compound, space group, method, result
BaFePtP2, F222, GGA-PBEsol, density 7.879 g/cm³; mean distance to the nearest neighbour 2.521 Å; lattice constant a 5.561 Å; lattice constant b 5.562 Å; lattice constant c 12.27 Å; mean distance from the Pt site to its 4 nearest neighbours 2.318 Å
tetragonal ordered Sn0.5Ge0.5O2, #82, optPBE-vdW, median energy of the optical transitions 8.662 eV